Computed values

| Compound | Space group | Case | Method | Result |
|---|---|---|---|---|
| rhombohedral BaPd2Ge | R-3m | - | DFT-HSE06 | density of electronic states g(E) within roughly 0.2 eV on either side of the Fermi level 0.519 states/eV per atom |
| trigonal PtZn2 | P-3m1 | - | DFT-HSE06 | density of electronic states g(E) within roughly 0.2 eV on either side of the Fermi level 0.307 states/eV per atom; mean Fermi speed 10.01 10⁵ m/s |
| trigonal SnTe | P3m1 | - | r2SCAN+rVV10 | density of electronic states g(E) within roughly 0.2 eV on either side of the Fermi level 0.107 states/eV per atom |
| VFeCoSi | F-43m | - | DFT-r2SCAN | density of electronic states g(E) within roughly 0.2 eV on either side of the Fermi level 0.301 states/eV per atom; mean Fermi speed 2.184 10⁵ m/s; spin polarization ratio near the Fermi energy 89.51 %; max. atomic spin moment m_s 1.265 Bohr magnetons |
| tetragonal Nb5Cr | P4/mmm | - | DFT-PBEsol | density of electronic states g(E) within roughly 0.2 eV on either side of the Fermi level 1.290 states/eV per atom |
| tetragonal ZrZnAg | I4mm | - | DFT-HSE06 | density of electronic states g(E) within roughly 0.2 eV on either side of the Fermi level 0.711 states/eV per atom; mean Fermi speed 4.870 10⁵ m/s |
| hexagonal Mn2Ge | P6_3/mmc | +0.5% biaxial strain in the (0001) plane | DFT-r2SCAN | density of electronic states g(E) within roughly 0.2 eV on either side of the Fermi level 0.527 states/eV per atom; spin polarization ratio near the Fermi energy -27.80 %; max. atomic spin moment m_s 3.484 Bohr magnetons; elastic strain energy 0.557 meV/atom; direction-averaged in-plane stress σ_ip (positive for tension) 1.301 GPa |
| Heusler Co2FeSn | Fm-3m | - | DFT-r2SCAN | density of electronic states g(E) within roughly 0.2 eV on either side of the Fermi level 0.145 states/eV per atom; spin polarization ratio near the Fermi energy 97.77 %; max. atomic spin moment m_s 3.206 Bohr magnetons |